Calculated properties

LAK on r2SCAN geometries predicts that an In atom (neighbours O at 2.15, 2.16, 2.16, 2.19 and 2.29 Å; nearest metal In at 3.13 Å; 2.47 Å from the defect) at an O vacancy (charge +1; the missing O was bonded to 2 In, 1 Ga and 1 Zn; nearest metals Ga at 2.1 Å, In at 2.2 Å, In at 2.5 Å, Zn at 2.5 Å and In at 3.5 Å) in amorphous indium gallium zinc oxide with an atomic ratio of In:Ga:Zn = 5:1:3 (remark: a learned potential made the glass; the structure isn't a minimum in HSE06; it may ionize in a larger cell; this form is never the stable one in HSE06) has a net s spin on the atom (in its PAW sphere) of 0.023 electrons, a net p spin on the atom (in its PAW sphere) of 0.015 electrons and a net d spin on the atom (in its PAW sphere) of 0.005 electrons. rev-vdW-DF2 predicts that the band of the umbrella of CH3 bonded to C (3 modes per cell) at the reacting site after the step Si-H* + Hf(NEtMe)4 → Si-Hf(NEtMe)3* + HNEtMe on H-saturated Si(100)-2×1 (two H per dimer, one on each Si) (1.2 nm² cell) (remark: not checked against measurements; the product may have lower forms) has an infrared intensity (per cell, field normal to the surface) of 7.5 km/mol. ωB97M-V//ωB97X-D3(BJ) gives the gas-phase dissociative ionization e⁻ + GaMe(OSiH3) → GaMe⁺ + SiH3O + 2 e⁻ (remark: not checked against measurements) a thermochemical threshold energy at 0 K of 10.87 eV. r2SCAN with spin–orbit coupling + Boltzmann transport with a constant mean free path predicts that Ta₂V₃Si [P6₃/mmc] (r2SCAN structure) (remark: the same calculation in r2SCAN missed its lab check) has an apparent carrier density from the size of the mean Hall coefficient at 295 K of 6.01 ×10²² cm⁻³ and a Hall mobility at 295 K per nm of mean free path of 0.796 cm²/(V s). HSE06 gives interstitial oxygen in amorphous indium gallium zinc oxide (In:Ga:Zn = 3:2:1) (at a site where it rests at charge 0 as a peroxide ion, with O bonded to Ga at 1.93 Å, In at 2.28 Å, and O bonded to In at 2.25 Å) (remark: a learned potential made the glass; not checked against measurements, and a related check on crystals missed; one site in one model; includes a lasting rearrangement of the glass) a transition level above valence band (0/-2) of 1.76 eV. CCSD(T)//ωB97X-D3(BJ) gives the loss of OH from RhO(OH)₂ to give RhO(OH) in the gas phase (remark: not checked against measurements; some of this molecule's thresholds have a large triples correction) a bond dissociation energy at 0 K of 3.12 eV. dielectric-dependent range-separated hybrid r2SCAN predicts that H interstitial within a freestanding 2H-MoTe₂ monolayer has a most stable charge with Fermi level in mid gap of 1 e, a highest stable charge of 1 e and a lowest stable charge of -1 e. transition-state theory on r2SCAN+rVV10 gives the reaction OMe* + aniline → NHPh* + MeOH on α-cristobalite SiO₂(101) surface with 4.9 OCH₃ groups per nm² (1.63 nm² cell, gas at 10 Pa) (remark: this method missed its lab check on sticking probabilities) a log10 of the net rate per site in s⁻¹, ignoring competing reactions (150 °C) of -17.6, a log10 of the net rate per site in s⁻¹, ignoring competing reactions (250 °C) of -14.7, a log10 of the net rate per site in s⁻¹, ignoring competing reactions (350 °C) of -12.7 and a log10 of the net rate per site in s⁻¹, ignoring competing reactions (450 °C) of -11.2. PBEsol predicts that randomly distributed H interstitials in aluminum [Fm-3m] (12.0 per 100 lattice sites) has a density of states at the Fermi level of 0.38 states/(eV atom). ωB97M-V/C-PCM//B3LYP-D4 with no outer waters predicts that ligand substitution in aqueous medium according to [Pb(NO₃)(H₂O)₄]⁺ + NO₃⁻ → [Pb(NO₃)₂(H₂O)₂] + 2 H₂O (ligand, in any protonation state: nitrate) (remark: the same calculation in ωB97M-V/SMD missed its lab check; a structure keeps a stray imaginary mode) has a log10 of the binding constant at 25 °C of 7.7. r2SCAN+rVV10 predicts that Sc- and Ta-codoped o-HfO₂ (Pca2₁), Sc at 12.5% and Ta at 12.5% of the cation sublattice (stress-free, one quasi-random Hf24Sc4Ta4O64 cell, single domain, axis 1 the long one and 3 along the polarization as counted from fluorite) (remark: not checked against measurements) has a piezoelectric constant e33 of -1.39 C/m², a piezoelectric constant e31 of -1.86 C/m², a piezoelectric constant e32 of -1.54 C/m², a piezoelectric constant e15 of -0.31 C/m² and a piezoelectric constant e24 of 0.64 C/m². B2GP-PLYP-D3(BJ)//ωB97X-D3(BJ) predicts that the gas-phase dissociation AlCl(NH3) → Al(NH3) + Cl (remark: not checked against measurements; a structure keeps a stray imaginary mode) has a bond dissociation energy at 0 K of 5.11 eV. r2SCAN predicts that Cu incorporated on the Zn sublattice next to an O monovacancy in zinc oxide (charge +1) (remark: such values missed their lab check, which had only other elements) has an initial-state Zn 2p binding-energy shift from the perfect crystal (one atom 2.9 Å from the defect's centre) of 1.40 eV, an initial-state Zn 2p binding-energy shift from the perfect crystal (mean over 2 atoms 3.0 Å from the defect's centre) of 1.53 eV, an initial-state Zn 2p binding-energy shift from the perfect crystal (mean over 3 atoms 3.2 Å from the defect's centre) of 0.28 eV, an initial-state Zn 2p binding-energy shift from the perfect crystal (one atom 3.7 Å from the defect's centre) of 0.13 eV and an initial-state Zn 2p binding-energy shift from the perfect crystal (mean over 2 atoms 3.9 Å from the defect's centre) of 0.29 eV. PBEsol + transition-state theory with r2SCAN vibrations gives the Si adatom on Pt-terminated I4/mmm Pt2Si(101) (ideal cut, lowest-energy termination) (remark: the same calculation in r2SCAN missed its lab check on pure metals' adatoms; this ideal face wouldn't be stable in equilibrium) a log10 of the defect's own diffusion coefficient in cm²/s at 300 °C (across [010]) of -6.8, a log10 of the surface mass-transport diffusivity δD in cm³/s at 100 °C (across [010], stoichiometric crystal) of -28.9, a log10 of the surface mass-transport diffusivity δD in cm³/s at 300 °C (across [010], stoichiometric crystal) of -22.3 and a log10 of the surface mass-transport diffusivity δD in cm³/s at 400 °C (across [010], stoichiometric crystal) of -20.5. ωB97M-V//ωB97X-D3(BJ) gives gaseous BCl(NSi2H6) (name: chloro(disilylamido)boron) (remark: not checked against measurements) an adiabatic ionization energy of 6.06 eV. RPBE//rev-vdW-DF2 predicts that MeCp-precovered Ir(111) (1.9 ligands/nm²) with adsorbed HCO (1.61 nm² cell) (remark: the same calculation in rev-vdW-DF2 missed its lab check on clean surfaces; the clean surface's cell may differ in width) has a change in adsorption energy from the clean surface (positive if weaker) of 0.18 eV. transition-state theory on ωB97M-V gives the gas-phase reaction In(NMe2)3 + H2S → In(NMe2)2(SH) + HNMe2 (remark: not checked against measurements; the reactants first form a complex; the barrier from the reactants' complex may be much higher) a log10 of the rate per molecule in s⁻¹ under 100 Pa of the co-reactant (200 °C) of 4.6, a log10 of the rate per molecule in s⁻¹ under 100 Pa of the co-reactant (300 °C) of 4.2 and a log10 of the rate per molecule in s⁻¹ under 100 Pa of the co-reactant (400 °C) of 3.9. PBEsol gives polar orthorhombic (Pca21) ZrO2 with Gd on 3.12% of the cation sites, Ga on 3.12% of the cation sites and compensating vacancies on 1.56% of the O sites (stress-free, one quasi-random Zr30GdGaO63 cell, single domain, axis 1 the long one and 3 along the polarization as counted from fluorite) (remark: not checked against measurements) a piezoelectric constant e33 of -1.25 C/m², a piezoelectric constant e31 of -0.97 C/m², a piezoelectric constant e32 of -1.56 C/m², a piezoelectric constant e15 of -0.11 C/m² and a piezoelectric constant e24 of 0.86 C/m². r2SCAN gives Al-terminated theta-CuAl₂(110) joined to Al₂-terminated theta-CuAl₂(110) through 27.8 × 10¹⁴ atoms cm⁻² of oxygen (listed from the bottom up, close-packed rows parallel) (remark: an idealized interface; a lower structure may exist) a shortest O-Al distance of 1.74 Å and a shortest O-Cu distance of 3.11 Å. PBE0-D3(BJ) gives the gas-phase reaction Fe(OAc)3 → Fe(OAc)2 + OAc (remark: not checked against measurements) a bond dissociation enthalpy at 298 K of 267.9 kJ/mol and a reaction entropy at 298 K and 1 bar of 186 J/(mol K). r2SCAN gives molybdenum disilicide [I4/mmm] (C11b structure, in uniaxial strain normal to (001), lateral lattice held) a stiffness of the softest long-wavelength acoustic wave (at 9% tensile strain) of 101.9 GPa. transition-state theory on optB88-vdW//r2SCAN+rVV10 gives the reaction MoO2Cl2 → MoO2Cl* + Cl* at a full inhibitor layer of bis(dimethylamino)dimethylsilane (bound by SiMe2(NMe2)2 → SiC6H17N2* + ½ H2; 1.2 per nm²), less one molecule per cell, on clean platinum (111) surface (1.67 nm² cell, gas at 10 Pa) (remark: not checked against measurements; with estimated vibrations) a log10 of the reverse rate constant in s⁻¹ (400 °C) of 10.9 and a log10 of the forward rate per site in s⁻¹, ignoring the reverse reaction (400 °C) of 4.2. LAK on r2SCAN geometries predicts that an O atom (bonded to 1 Ga and 2 Zn; 2.91 Å from the defect) at interstitial H (charge +1; as a hydroxyl; nearest metals Ga at 2.5 Å, Zn at 2.5 Å, Zn at 2.5 Å, Zn at 2.6 Å and Zn at 2.9 Å) in amorphous indium gallium zinc oxide with an atomic ratio of In:Ga:Zn = 1:1:4 (remark: such values missed their lab check; a learned potential made the glass) has a quadrupole coupling C_Q of ¹⁷O of 4.33 MHz. HSE06 predicts that polar orthorhombic (Pca21) ZrO2 with Y on 12.5% of the cation sites and compensating vacancies on 3.12% of the O sites, with the dopants filling adjacent cation planes in turn, normal to the polar phase's c axis (stress-free, Zr28Y4O62 cell) (remark: not checked against measurements; the polar phase is strongly distorted) has a lattice constant a of 5.234 Å, a lattice constant b of 5.108 Å and a lattice constant c of 5.138 Å.